First-principles data

r2SCAN+U gives cubic barium calcium chromium oxide Ba$_2$CaCrO$_6$ in Fm$\bar{3}$m, cubic a modulus of elasticity in shear of 65 GPa and an elastic modulus of 165 GPa.
r²SCAN predicts that triclinic copper titanium oxide Cu$_2$Ti$_5$O$_{11}$ in P$\bar{1}$, triclinic has a modulus of elasticity in shear of 31 GPa and an elastic modulus of 79 GPa.
r2SCAN+rVV10 predicts that orthorhombic mercuric sulfate in Pmn2$_1$, orthorhombic has a modulus of elasticity in shear of 22 GPa and an elastic modulus of 61 GPa.
r²SCAN gives half-Heusler LuPtSb in F$\bar{4}$3m, cubic a modulus of elasticity in shear of 56 GPa and an elastic modulus of 145 GPa.
r²SCAN predicts that InGaAs2 in Pmc21 has a modulus of elasticity in shear of 36 GPa and an elastic modulus of 91 GPa.
r²SCAN predicts that triclinic hafnium tin oxide Hf$_6$SnO$_{13}$ in P$\bar{1}$, triclinic has a modulus of elasticity in shear of 75 GPa and an elastic modulus of 195 GPa.
r2SCAN+rVV10 gives triclinic GdHfW$_3$(N$_2$)(N$_3$)$_{23}$ in P1, triclinic a modulus of elasticity in shear of 3 GPa and an elastic modulus of 9 GPa.
r²SCAN predicts that orthorhombic Cs$_8$(N$_3$)$_7$(OH) in Pmm2, orthorhombic has a modulus of elasticity in shear of 4 GPa and an elastic modulus of 10 GPa.
r²SCAN predicts that tetragonal magnesium nickel rhodium arsenide Mg$_4$NiRh$_6$As$_6$ in P4$_2$/mmc, tetragonal has a modulus of elasticity in shear of 66 GPa and an elastic modulus of 171 GPa.
r²SCAN predicts that NiRuPt4 in P3m1 has a modulus of elasticity in shear of 95 GPa and an elastic modulus of 253 GPa.
r2SCAN+rVV10 predicts that Ga(SO4)F in C2/c has a modulus of elasticity in shear of 42 GPa and an elastic modulus of 107 GPa.
r²SCAN gives orthorhombic ordered Hf$_{0.25}$Ti$_{0.75}$GeSb in Pmma, orthorhombic a modulus of elasticity in shear of 83 GPa and an elastic modulus of 198 GPa.
r2SCAN+rVV10 gives rock-salt yttrium nitride a modulus of elasticity in shear of 131 GPa and an elastic modulus of 314 GPa.
r2SCAN+rVV10 predicts that orthorhombic lithium thioantimonate in Pmn2$_1$, orthorhombic has a modulus of elasticity in shear of 14 GPa and an elastic modulus of 36 GPa.
r²SCAN gives Ba2CaO2F2 in I4/mmm a modulus of elasticity in shear of 32 GPa and an elastic modulus of 84 GPa.
r²SCAN predicts that tetragonal Ba$_2$HfTi$_4$O$_7$N$_2$ in I4/mmm, tetragonal has a modulus of elasticity in shear of 102 GPa and an elastic modulus of 257 GPa.